Simulation summary

When RuO4 adsorbed on a full inhibitor layer of CF3COOH (bound by CF3COOH + OH* → C2O2F3* + H2O; 3.4 per nm²), less one molecule per cell, on amorphous SiO2 with 4.1 OH per nm² (1.45 nm² cell, gas at 10 Pa) is calculated with transition-state theory on rev-vdW-DF2//r²SCAN+rVV10 (remark: not checked against measurements; one patch of a glass that a learned potential made; the slab has a lower form; with estimated vibrations), the log10 of the equilibrium fractional coverage by the intact molecule, ignoring reactions (250 °C) is -8.6.